First-principles data

RPBE gives the S_N–V_N complex in rocksalt ZrN (most stable configuration on the diffusion path) (remark: a rival form or path lies close; not checked against measurements) a relaxation volume ΔV_rel of 12.0 Å3.

r2SCAN+rVV10 with PBEsol's Born charges and ε∞ gives perovskite SrTiO3 with 1 C for Ti in 4 formula units (stress-free, space group P1, pseudocubic axes a ≤ b ≤ c, single domain at 0 K and fixed strain) (remark: this method missed its lab check; the cell is polar, so this may be a frozen ferroelectric's response; omits the quantum motion that keeps real SrTiO3 non-polar) an average static dielectric constant of 52.3, an a-axis static dielectric constant of 32.8, a total (electronic + ionic) dielectric constant along b of 52.6 and a static dielectric constant along c of 71.7.

r2SCAN-D4//ωB97X-D3(BJ) predicts that the gas-phase dissociative ionization e⁻ + SnHI2 → SnI2⁺ (rearranged) + H + 2 e⁻ (remark: not checked against measurements) has a thermodynamic threshold (T = 0 K) of 9.94 eV.

HSE06 on r2SCAN geometries predicts that a Ga atom (bonded to 5 O at 1.87 to 2.08 Å) in amorphous In-Ga-Zn oxide (In:Ga:Zn = 2:2:1) (defect-free, quenched sample 1) (remark: such values missed their lab check; a learned potential made the glass) has a ⁷¹Ga NMR quadrupolar coupling parameter C_Q of 12.5 MHz.

r2SCAN predicts that Er_Zn in rhombohedral ZnInGaO4 [R3m, #160] has a r_min(Er–O), charge state q = +1 of 2.10 angstrom and an erbium displacement from the lattice site in the +1 charge state of 0.02 angstrom.

r2SCAN ΔSCF on r2SCAN+rVV10 geometries gives an N atom (in C6H4N3; bonded to N and C; accepting an H bond from O) of reacted benzotriazole (split into C6H4N3 (on Zr) and H (on O)) on OH-terminated m-ZrO2(-111) (4.5 bridging OH nm⁻²) (0.75 nm⁻² coverage) (remark: not checked against measurements; other products may be lower) a core-level N 1s binding-energy shift (relative to N bonded to N and C in gaseous benzotriazole) of -1.10 eV, an initial-state part of the N 1s shift (relative to N bonded to N and C in gaseous benzotriazole) of 0.42 eV and a final-state (screening) part of the N 1s shift (relative to N bonded to N and C in gaseous benzotriazole) of -1.52 eV.

PBEsol on r2SCAN geometries gives the model's 3 O atoms bonded to two Hf and one Al in the monoclinic HfO2(001) in a stack of monoclinic HfO2(001) between Ti3AlC(001) electrodes (remark: atoms' shifts narrowly missed their lab check; one small model of the interface; the stack's own moments are left out; the shift's zero is unsure by a few tenths of an eV) an avg. initial-state O 1s CLS w.r.t. the average BE 3–5.5 Å from the metal in m-HfO2(001) of -0.05 eV, a lowest O 1s binding-energy shift in the initial-state approximation, with respect to the average for atoms 3–5.5 Å from the metal in monoclinic HfO2(001) of -0.22 eV and a maximum initial-state (IS) O 1s core-level binding-energy shift, with zero at the mean line 3–5.5 Å into the monoclinic HfO2(001) from the metal of 0.05 eV.

r2SCAN-D4//ωB97X-D3(BJ) gives the gas-phase dissociative electron attachment e⁻ + GaMe2(OtBu) → GaMe2⁻ + OtBu (remark: not checked against measurements) a thermodynamic threshold (T = 0 K) of 3.03 eV.

rev-vdW-DF2 gives conversion of the ring species cyclo[CH(SiI)CHCHCHCH]* to cyclo[CH(Si)CHCHCHCH]* with release of I* onto Co/Si-terminated CoSi(100) an I-Si separation at the saddle point for the dissociating bond of 4.62 angstrom, a TS imaginary mode frequency with a frozen slab (absolute value) of 31 cm⁻¹, a q_Bader(ads) at the TS of -0.31 e and a ΔE_ZPE‡ for the forward reaction of -0.02 eV.

ωB97M-V//ωB97X-D3(BJ) gives gaseous Ni(CH3)Cp a multiplicity of the electronic ground state of 3.

r2SCAN+rVV10 predicts that the etch step *MoO2 + *Cl → MoO2Cl(g) (the Mo is an adatom, and takes Cl from the terrace) on Mo(110) with 5.4 Cl per nm² on its terrace (1.12 nm² cell) has a ΔZPE from the path's initial state to the transition state of -0.01 eV.

HSE06 gives Cu_i in orthorhombic GeSe (chemical potentials referenced to the elemental phases) (remark: a lower state may be missing; not checked against measurements) an energy of defect formation with the Fermi level at the gap centre of 0.64 eV, a thermodynamically stable charge state at EF = E_VBM + Eg/2 of 1 e, a formation energy at the VBM for charge state +1 of -0.04 eV and a formation energy at the VBM for charge state -1 of 2.04 eV.

r2SCAN ΔSCF on r2SCAN+rVV10 geometries predicts that a surface Hf atom (bonded to 6 O, and to Cl of the adsorbate; 1.6 Å below the adsorbate-free surface's top heavy atom) beside the adsorbed product of the step O-H* + HfCp2Cl2 → O-Hf(C5H5)2Cl* + HCl on surface-hydroxylated m-HfO2(-111) (2.3 OH_t and 2.3 OH_br per nm²) (0.76 nm⁻² coverage) (remark: its lab check passed, but had no case like this; its calibration, in a metal, may not carry over; the product may have lower forms; less sure for a transition metal in a compound) has a Hf 4f7/2 core ionization energy (relative to the vacuum level of the surface with no adsorbate, calibrated using one experimental peak) of 21.58 eV.

CCSD(T)//ωB97X-D3(BJ) gives the reaction Ge(SiH3)4(g) + e⁻ → Ge(SiH3)3⁺(g) + SiH3(g) + 2e⁻ (remark: not checked against measurements) a thermodynamic threshold (T = 0 K) of 10.12 eV.

HSE06 on r2SCAN geometries predicts that an excess Bi atom dissolved in fluorosilicate glass (SiOF) at 7% F (charge state 0, averaged over the lowest-energy site in each cell) (remark: not checked against measurements; the glass is a bond-switching model) has a solution energy (atomic Bi reference) of 0.47 eV.

r2SCAN predicts that Mg at the coincidence interface of Rh(111) with Ti-terminated TiN(111) (substituting on the most compressed Rh site, one solute atom per 1.00 nm², matched at 16:13 surface cells, rotated by 13.9°, TiN strained by -0.4% and -0.4%) (remark: not checked against measurements; an idealized interface, with no sites tried inside the TiN) has a segregation energy from substitutional solution in bulk rhodium (negative when the solute is bound) of 0.04 eV.

r2SCAN+rVV10 gives the reaction Si-C + NH3 → Si-NH2 + H-C of one molecule with one Si-C bond in OSG (SiCOH) with a Si-CH2-Si to Si-O-Si ratio of 1:3 (Si32C16O48H32 cell) (product of attack on Si (linked to 2 O, 2 C) with C leaving (linked to 2 H, 2 Si, at 109°/110°/111° to the bond), for one representative linkage of 1.87 Å) (remark: the glass is a bond-switching model) an interatomic distance from the attacked Si center to the leaving-group C of 4.13 angstrom, an internuclear distance r between the attacked silicon and the nitrogen of the attacking molecule of 1.70 angstrom, a separation of the migrating hydrogen from the molecule-derived nitrogen of 2.79 angstrom and a d(C_leaving–H_transferred) of 1.09 angstrom.

ωB97X-D3(BJ) gives gaseous PBr⁻ (doublet, anion of: phosphorus monobromide) a zero point energy (ZPE) of 0.021 eV and a vibrational wavenumber in the harmonic approximation of 345 cm⁻¹.

HSE06 predicts that He_i in alpha-Ge (most stable configuration on the diffusion path) (remark: the same calculation in r2SCAN missed its lab check) has a principal value of the isotropic elastic dipole tensor, P, for q = 0 (positive = expansive) of 2.0 eV.

HSE06-D3(BJ)//r2SCAN+rVV10 predicts that the reaction SiCl3CH3(g) → SiCl2CH3* + Cl* (dissociative adsorption) at two neighbouring atoms of a step's edge (bare Si and bare Si) on otherwise H-passivated 4H-SiC(000-1) surface with bilayer-high steps (in-plane supercell area 2.62 nm²) (remark: r2SCAN+rVV10 missed its lab check on barriers; a barrierless path may exist; a higher saddle may lie on the way; a spin crossing wasn't calculated) has an activation energy for the back reaction of 3.04 eV.

HSE06 on r2SCAN geometries gives an O atom (bonded to 4 In; 3.32 Å from the defect) at interstitial H (charge +1; as a hydroxyl; nearest metals In at 2.5 Å, In at 2.6 Å, In at 2.8 Å, In at 2.9 Å and In at 2.9 Å) in amorphous indium gallium oxide with an atomic In:Ga ratio of 3:1 (remark: such values missed their lab check; a learned potential made the glass; the sign means little, as η is near 1) an electric quadrupole coupling constant C_Q of the O-17 nucleus of -1.92 MHz.

transition-state theory on rev-vdW-DF2//r2SCAN+rVV10 predicts that bis(cyclopentadienyl)ruthenium adsorbed on a full inhibitor layer of butylphosphonic acid (bound by BuPO3H2 + OH* → PC4H10O3* + H2O; 3.4 per nm²), less one molecule per cell, on a-SiO2 with an OH site density of 4.1 sites/nm² (in-plane cell area 1.45 nm²) (remark: not checked against measurements; one patch of a glass that a learned potential made; the slab has a lower form; with estimated vibrations) has an Arrhenius Ea for molecular desorption at 250 °C of 0.75 eV, a log10(k_des/s⁻¹) for molecular desorption at 150 °C of 7.3, a log10(k_des/s⁻¹) for molecular desorption at 250 °C of 9.1 and a log10(k_des/s⁻¹) for molecular desorption at 350 °C of 10.2.

B2GP-PLYP-D3(BJ)//ωB97X-D3(BJ) predicts that the gas-phase dissociative electron attachment e⁻ + Hf(tBu)(OMe)3 → Hf(tBu)(OMe)2 + OCH3⁻ (remark: not checked against measurements) has a thermodynamic threshold (T = 0 K) of 3.97 eV.

ωB97M-V/SMD//B3LYP-D4 with no outer waters predicts that the aqueous species MoCl(OH)(H2O)4⁺ (six-coordinate octahedral, total spin 3/2) has an intrinsic atomic orbital (IAO) charge of the Mo atom of 1.41 e, a Knizia IAO charge on the ligated Cl atom of -0.60 e, a sum of IAO atomic charges over the OH ligand of -0.56 e, a mean net charge per inner-sphere water molecule in the intrinsic atomic orbital basis of 0.19 e, an IAO charge on the most positive H of 0.444 e and a Mo atomic spin density of 2.81.

r2SCAN ΔSCF predicts that an In atom (neighbours O at 2.07, 2.09, 2.16 and 2.39 Å; H at 1.82 Å; nearest metal Zn at 3.03 Å; 1.82 Å from the defect) at interstitial H (charge -1; as H on metal; nearest metals In at 1.8 Å, Ga at 2.3 Å, Ga at 2.7 Å, Zn at 2.8 Å and Zn at 3.0 Å) in amorphous In-Ga-Zn oxide (In:Ga:Zn = 4:2:3) (remark: not checked against measurements; a learned potential made the glass; usually not the lowest form at this charge; without the cell's charged background, about 0.2 eV higher per unit of positive charge) has an In 3d chemical shift in binding energy, referenced to the average of all In sites in the defect-free film of -0.21 eV.

scalar-relativistic r2SCAN gives an isolated system of one neutral iron atom and one neutral gallium atom (minimum-energy electronic state among those found) an energy of the highest occupied orbital at an internuclear distance of 1.2 Å of -3.98 eV, an energy of the highest occupied orbital at an internuclear distance of 1.3 Å of -4.07 eV, an energy of the highest occupied orbital at an internuclear distance of 1.4 Å of -4.17 eV, an energy of the highest occupied orbital at an internuclear distance of 1.5 Å of -3.97 eV, an energy of the highest occupied orbital at an internuclear distance of 1.6 Å of -3.67 eV and an energy of the highest occupied orbital at an internuclear distance of 1.8 Å of -3.35 eV.

ωB97M-V//r2SCAN+rVV10 gives the reaction Ru(chd)(CO)3 → Ru(chd)(CO)2* + CO (neutral ligand's displacement; chd = 1,3-cyclohexadiene) on β-Si3N4(0001), surface coverage 6.0 NH2 nm⁻² and 6.0 NH nm⁻² (in-plane supercell area 1.50 nm²) (remark: not checked against measurements) an adsorption energy before reaction, E(adsorbed) − E(separated) of -0.63 eV, an energy of reaction between isolated reactants and isolated products of 0.23 eV, an energy of the separated products relative to the separated reactants, at the best site found of 0.13 eV, an energy of the adsorbed products relative to the separated reactants, before desorption of 0.15 eV and an energy cost of desorbing the gaseous product from the surface of 0.08 eV.

transition-state theory on optB88-vdW//r2SCAN+rVV10 (no better than guessing on published processes) predicts that the initial uptake of bis(ethylcyclopentadienyl)ruthenium after the inhibitor ethanol (100 Pa; a layer with a one-molecule gap in each cell wherever it stays) on clean Mo(110) vs. SiOCH modelled as methylated a-SiO2 with 2.8 Si-CH3/nm² and 1.4 OH/nm² (p_precursor = 10 Pa) (remark: r2SCAN+rVV10 missed its lab check on sticking probabilities; first steps on ideal surfaces, not a film's selectivity; one patch of a glass that a learned potential made; the slab may have a lower form; this approach missed its lab check on selectivity; uptake on Mo(110) is rough; uptake on SiOCH is rough) has a log10 of the relative uptake rate on Mo(110) versus SiOCH at 250 °C of 7.1 and a log10 of the relative uptake rate on Mo(110) versus SiOCH at 350 °C of 5.1.

PBEsol on HSE06 geometries gives a vacancy of Mg next to interstitial H in MgO [Fm-3m] (charge +1, spin 1, about Cs symmetry, nucleus: O with 6 Mg at 2.05 to 2.14 Å, 5.9 Å from the atom with the most spin) (remark: HSE06, which gave the structure, may spread the hole too far) an isotropic ¹⁷O hyperfine constant A_iso of -0.52 MHz, a ¹⁷O dipolar hyperfine coupling T (A∥ = a_iso + 2T) of -2.99 MHz, a CQ(¹⁷O) of -0.56 MHz and a Voronoi spin population of the atom of 0.039 electrons.

ωB97X-D3(BJ) predicts that the ligand redistribution TaBr5(g) + SiCl4(g) → TaBr4Cl(g) + SiBrCl3(g) has a singlet TS entropy relative to isolated reactants (T = 298 K, p = 1 bar) of -176.3 J/(mol K) and a ZPE contribution to ΔH‡ relative to the separated reactants on the singlet surface of 1.6 kJ mol⁻¹.

r2SCAN-D4//ωB97X-D3(BJ) gives the loss of O⁻ from TaO(NH2)2 on gas-phase electron attachment to leave neutral Ta(NH2)2 (remark: not checked against measurements) a thermodynamic threshold (T = 0 K) of 7.01 eV.

r2SCAN gives the a fault with a vector of about [0.7 -0.7 0.5], which began as the antiphase boundary on (1 1 0) with displacement vector 1/2[1 -1 1] in CsCl-type NiAl (remark: it slid to another displacement vector as it relaxed) a largest void radius, taken to atomic centers with no atomic radius subtracted of 1.78 angstrom.